r2SCAN+U run on MgMnScO4 in Cm (remark: the magnetic order is undecided) finished: magnetic moment = 0.57 μB/atom
HSE run on Cr2AgNa2O8 in P-1, #2 finished: magnetic moment = 0.00 μB/atom
r²SCAN run on Ba2PF in R-3m, #166 finished: magnetic moment = 0.00 μB/atom
r²SCAN run on CdMgCu2O4 in C2/m, #12 finished: magnetic moment = 0.00 μB/atom
r²SCAN run on Bi2Y3LaSr2Se12 in Pc, #7 finished: magnetic moment = 0.00 μB/atom
r2SCAN+rVV10 run on Cu3AsTe4 in P-43m finished: magnetic moment = 0.00 μB/atom
r²SCAN run on Cr2V5B12 in Immm, #71 finished: magnetic moment = 0.00 μB/atom
r²SCAN run on Mo3Ta3C in Cm, #8 finished: magnetic moment = 0.00 μB/atom
r²SCAN run on Pt4Zr3Th in Pmc2_1, #26 finished: magnetic moment = 0.00 μB/atom
r²SCAN run on Al2ZnNaN3 in Pnc2, #30 finished: magnetic moment = 0.00 μB/atom
r²SCAN run on BeMg2O3 in Pnma, #62 finished: magnetic moment = 0.00 μB/atom
r²SCAN run on Nb8LaO14 in Pbam, #55 finished: magnetic moment = 0.00 μB/atom
r²SCAN run on K8Ag2MoS8 in C2 finished: magnetic moment = 0.00 μB/atom
r2SCAN+U+rVV10 run on CoSbO6P in P2_1/c, #14 (remark: the magnetic order is undecided) finished: magnetic moment = 0.33 μB/atom
r2SCAN+U+rVV10 run on VCrF8 in Cmcm, #63 (remark: the magnetic order is undecided) finished: magnetic moment = 0.30 μB/atom
r²SCAN run on HfRhAg2O5 in P1, #1 (remark: the magnetic order is undecided) finished: magnetic moment = 0.04 μB/atom